Simulation summary

crystal & case & functional & remark & result \\
\hline
Cl-saturated Ge(111) (one Cl bonded to each top Ge atom) after 1.6 Cl per nm² has been adsorbed & A = 1.25 nm² per surface cell & r2SCAN+rVV10 & a rebuilt layer, which a real surface needn't reach; this method missed its lab check on level shifts & VBM of the upper half of the slab vs. vacuum -6.25 eV; E_CBM − E_vac for the slab's top half -5.64 eV \\
amorphous InGaZnO_x (In/Ga/Zn molar ratio 2/1/3) & Ga atom (bonded to 4 O at 1.81 to 1.88 Å), melt-quench model no. 4, without defects & HSE06 on r2SCAN geometries & such values missed their lab check; a learned potential made the glass & ⁷¹Ga quadrupolar coupling constant C_Q 17.4 MHz \\
Zr substituting for Hf at the (101) twin boundary in monoclinic HfO2 & substituting on the most open Hf site, charge 0, one solute atom per 0.82 nm² & r2SCAN & not checked against measurements & E_seg vs. substitutional solute in bulk HfO2 (E_seg < 0: segregation favored) -0.05 eV \\
gaseous Ga2(C7H17N2O)2(Me)4 in the saturated vapor over solid Ga2(C7H17N2O)2(Me)4 (C7H17N2O has SMILES CN(C)CC([O-])CN(C)C) & molecular crystal, space group P-1, Z = 1 per primitive cell, hypothetical packing taken from the In analogue, ordered model of a disordered crystal & rev-vdW-DF2 & this method missed its lab check on differences between like compounds; melting and decomposition are ignored; this method overstates metal-organics' vapor pressures, on average over tenfold; this functional's sublimation energies depend on the pseudopotentials & molar fraction at a saturation vapour pressure of 1 Torr 0.00090 \\